Computed values

| formula | space group | functional | theoretical band gap indirectness (E_dir − E_g) from the optimally tuned hybrid [eV] |
|---|---|---|---|
| AlIn2NaF6 | Fm-3m | an optimally tuned hybrid (PBE-based, with a spin-orbit correction) | 0.00 |
| ordered MgSe0.5S0.5 | R-3m | an optimally tuned hybrid (PBE-based, with a spin-orbit correction) | 0.97 |